First-principles data

With r2SCAN, we obtain for MgHf2N3 (magnesium hafnium nitride) (Immm, orthorhombic) a reflectivity difference ΔR between polarisations at λ = 555 nm of 60 points.
With r2SCAN, at 300 K with vibrations, we obtain for TmCoC2 (thulium cobalt carbide) (Amm2, orthorhombic) a mean atomic volume at T = 300 K (r²SCAN, lattice vibrations included) of 11.53 Å3/atom.
Calculations on intermetallic Nd3Th (Pm-3m, cubic) with r2SCAN+rVV10 yield a ρ of 8.18 g/cm3, an energy above the convex hull of competing phases of 57 meV/atom and a DOS at the Fermi level of 1.33 per eV per atom.
With perturbation theory (r2SCAN), we obtain for Pd3SnO8 (palladium tin oxide) (P2, monoclinic) an optical dielectric constant (AMSET input) of 12.5.
With r2SCAN, we obtain for InTi3N2 (indium titanium nitride) (P63/mmc, hexagonal) a formation energy per atom of -1.45 eV atom⁻¹.
Calculations on Cu2Ti3O8 (copper titanium oxide) (C2/m, monoclinic) with r2SCAN+U (remark: without scattering by spins) yield a κph,a (300 K, r2SCAN+U BTE) of 3.02 W m⁻¹ K⁻¹, a b-axis lattice thermal conductivity κl at T = 300 K from Boltzmann transport theory at the r²SCAN+U level of 4.15 W m⁻¹ K⁻¹, a lattice thermal conductivity along the c axis at 300 K (BTE, r2SCAN+U) of 3.80 W m⁻¹ K⁻¹, a phonon thermal conductivity κph in the direction where it is highest, from the Boltzmann equation with r2SCAN+U at 300 K of 4.15 W m⁻¹ K⁻¹ and an average lattice thermal conductivity of the isotopically pure crystal at 300 K (BTE, r2SCAN+U) of 3.70 W m⁻¹ K⁻¹.
With r2SCAN+rVV10, we obtain for Al2Zr3SiC5 (P63mc, hexagonal) a second-highest principal plasma energy divided by the highest of 1, a flat-surface solar absorptance of 55 %, a visible light transmission (VLT) at 10 nm film thickness of 51 %, a −ε′/ε″ (633 nm) of 0.00, a reflectivity R(λ = 633 nm) of 35 % and a reflectivity difference ΔR between polarisations at λ = 633 nm of 23 points.
With HSE06 with spin-orbit coupling, we obtain for Sn2O (tin oxide) (Imma, orthorhombic) an E_inv (HSE06, negative for inverted bands) of -0.31 eV.
With r2SCAN, we obtain for BeGeS2Cl2 (I-42d) a volume per atom of 24.2 Å3/atom.
Calculations on Ba2HgO4 (I4/mmm) with r2SCAN yield a total magnetic moment per atom of 0.00 μB per atom.
Calculations on intermetallic MgRh3Zn2 (P-3m1, trigonal) with r2SCAN yield a total magnetic moment per atom of 0.00 μB per atom.
With HSE06, we obtain for BeMgSi2As4 (I-4, tetragonal) a theoretical energy band gap of 1.79 eV.